Calculated properties

CsAgZrF₆ [P312], neutral Ar in an interstitial position, 27-atom supercell by HSE06 => theoretical widest gap near the Fermi level 5.547 eV, theoretical gap between filled and empty levels 5.547 eV
ScMnAsO [P4/nmm] by LDA => density of states within about 0.4 eV of the Fermi level 0.489 states/eV per atom, spin polarisation near the Fermi level -11.14 %, largest spin moment on one atom 1.740 μB
AgCuAsO₄ [I4̄], Cd on the Ag site, 1/4 substitution by AM05 (remark: doubtful: it includes the strain energy of another functional's geometry) => substitution energy -1.91 eV
ReCr5 [P-1] by r2SCAN => elastic Debye temperature 547.1 K
cubic ZnTe, Ru on the Zn site, 1/16 substitution by r2SCAN => lattice constant a 6.108 Å, mean distance from the doped site to its 4 nearest neighbours 2.617 Å, change in volume per atom -0.274 %
SmVO3 [Pnma], (001) surface, 5.4 Å film by PBEsol => net magnetic moment 1.40 μB/atom
HfPd₃Ga₂ [P3̄m1], neutral Ga vacancy (next to 6 Hf and 8 Pd), 36-atom supercell, elemental reference states by rMS-RPBEl (remark: doubtful: it includes the strain energy of another functional's geometry) => formation energy 2.25 eV
Co₆ZrSi₄ [P6̄m2], neutral Co vacancy (12-fold site), 33-atom supercell, elemental reference states by PBEsol => formation energy 1.69 eV
ZnHfO₃ [R3̄] by PBEsol => static dielectric constant 19.9
SrAgZnSi₂ [I4̄m2] by MACE-MPA-0 (machine-learned potential) => formation energy -0.32 eV/atom
Ca3Ga2Ge2 [Immm], neutral Ga interstitial, 35-atom cell by r2SCAN => density of states within about 0.4 eV of the Fermi level 0.263 states/eV per atom
TiNbCAs [P3̄m1] by PET-MAD-S 1.6 (machine-learned potential) (remark: without LO-TO splitting) => highest zone-center phonon frequency 557 cm-1